First-principles data

| Compound | System | Method | Remark | Result |
|---|---|---|---|---|
| monoclinic ZrO2 | complex formed by a niobium-for-zirconium substitution and a silicon-for-zirconium substitution, defect charge of +1 | r2SCAN meta-GGA | - | net atomic charge from Bader analysis for one O atom 1.6 Å from the center of the defect -1.23 e; net atomic charge from Bader analysis for one O atom 1.7 Å from the center of the defect -1.26 e; net atomic charge from Bader analysis for one O atom 2.1 Å from the center of the defect -1.50 e; average Bader charge of 2 O atoms 2.4 Å from the defect center -1.50 e; net atomic charge from Bader analysis for one O atom 2.7 Å from the center of the defect -1.31 e; net atomic charge from Bader analysis for one O atom 2.8 Å from the center of the defect -1.32 e |
| clean (110) surface of GaAs | Mo atom (bonded to 6 F, and to As of the surface) of intact adsorbed MoF6, adsorbate coverage of 0.74 per nm² | HSE06 ΔSCF on r²SCAN+rVV10 geometries | not checked against measurements; less sure, as electrons probably drifted into a level that the hole pulls down; functionals disagree widely; less sure for a transition metal in a compound | EB(Mo 3d5/2) − EB(Mo 3d5/2 of Mo bonded to 6 F in gas-phase MoF6) -6.42 eV |
| ZnSnO3 with an amorphous structure | reaction Zn-O + H2 → Zn-H + H-O of one molecule with one Zn-O bond, at a representative 2.06 Å Zn–O bond, with the attacked Zn coordinated by 5 O, and the leaving O by 2 Sn and 2 Zn at 104°, 109° and 110° to that bond | transition-state theory on r²SCAN+rVV10 | not checked against measurements; a learned potential made the glass; may be several orders of magnitude too high; the search is unsure in glasses with a metal; reducing the cations instead may be far more favourable; the attacked bond doesn't fully break; a higher saddle may lie on the way; no tunnelling or back reaction | intrinsic rate constant at 25 °C with the molecule in place at the bond (log10 of the value in s⁻¹) 0.0; log10 of the reaction rate per bond in s⁻¹ at 25 °C, in equilibrium with the gas at 1 bar -21.1 |
| non-crystalline InGaZnO4 with OH, rearranged, then with added HF at an areal density of 3.4 nm⁻² | recoil ejection of ZnF from the surface, E_kick = 8.927 eV away from the surface along its normal, on ZnF as a whole incl. bridging ligands, single run, 3 Zn-O and 1 F-Zn anchoring bonds, Zn 1.29 Å below the topmost atom, 1.16 nm² cell, 0 K | r²SCAN molecular dynamics | may be off, as the trajectory didn't conserve energy well; a learned potential made the glass | potential energy change at 11.8 fs 0.60 eV; potential energy change at 23.8 fs 1.29 eV; potential energy change at 35.8 fs 2.19 eV; potential energy change at 50.8 fs 3.54 eV; potential energy change at 67.3 fs 4.50 eV; potential energy change at 88.3 fs 4.98 eV |